{"formula": "Na2LaScSeS3", "sg": "Pm, monoclinic", "xc": "DFT (PBEsol)", "lowest zone-center optical phonon frequency (negative if imaginary) [cm^-1]": 65.77, "relative permittivity ε_r (electronic contribution, averaged over directions)": 6.062, "long-wavelength index of refraction (isotropic average)": 2.462}
{"formula": "Ag2SiTe3", "sg": "Cmc2_1, orthorhombic", "xc": "DFT (PBEsol)", "calculated band gap [eV]": 0.5}
{"formula": "Ag3Si2", "sg": "R-3m, rhombohedral", "xc": "HSE06 hybrid DFT", "B_0 [GPa]": 98}
{"formula": "In2TeS4", "sg": "C2/m, monoclinic", "xc": "PET-MAD-S 1.6+D3(BJ) (machine-learned potential)", "remark": "without LO-TO splitting", "ω_max(Γ) [cm^-1]": 361}
{"formula": "ordered Zr0.75Ti0.25O2", "sg": "P-43m, cubic", "case": "+0.8% (001) biaxial strain", "xc": "DFT (PBEsol)", "static dielectric constant ε_0": 32}
{"formula": "BaZnOS", "sg": "P6_3mc, hexagonal", "xc": "HSE06 hybrid DFT", "calculated minimum direct band gap [eV]": 3.626}
{"formula": "ordered Sc0.5Al0.5N", "sg": "P-4m2, tetragonal", "case": "+2% (001) biaxial strain", "xc": "r2SCAN meta-GGA", "V/N [Å3/atom]": 13}
{"formula": "Mn2C", "sg": "Pnnm", "xc": "HSE06 hybrid DFT", "remark": "doubtful; without LO-TO splitting", "ω_max(Γ) [cm^-1]": 664}
{"formula": "TiCr2", "sg": "Fd-3m", "case": "+0.5% uniaxial strain along [111]", "xc": "PET-OMat-S (machine-learned potential)", "strain energy [meV/atom]": 0.175, "stress along the uniaxial loading direction (positive for tension) [GPa]": 0.874}
{"formula": "K2TlPBr6", "sg": "R-3, rhombohedral", "xc": "MACE-MPA-0 (machine-learned potential)", "V/N [Å3/atom]": 37}
{"formula": "Hg2Zn4TeSSe4", "sg": "C2, monoclinic", "xc": "r2SCAN meta-GGA", "V/N [Å3/atom]": 25}
{"formula": "ordered HgI2Br0.5Cl0.5", "sg": "P1, triclinic", "xc": "DFT-LDA", "effective mass of electrons [m_0]": 0.43}
{"formula": "NaAuSnSe2", "sg": "P2/c", "xc": "MACE-MPA-0 (machine-learned potential)", "remark": "without LO-TO splitting", "ω_max(Γ) [cm^-1]": 223}
{"formula": "Zr2FeZn", "sg": "P4/mmm, tetragonal", "xc": "HSE06 hybrid DFT", "enthalpy of formation [eV per atom]": -0.1}
{"formula": "YCd2SbO6", "sg": "R3", "xc": "DFT (PBEsol)", "V/N [Å3/atom]": 13}
{"formula": "AgLiSn2Br6", "sg": "R3, rhombohedral", "xc": "PET-OMat-S (machine-learned potential)", "elastic tensor component C11 [GPa]": 17.76, "elastic tensor component C12 [GPa]": 12.17, "elastic tensor component C13 [GPa]": 7.09, "elastic tensor component C33 [GPa]": 16.55, "elastic tensor component C44 [GPa]": 2.91}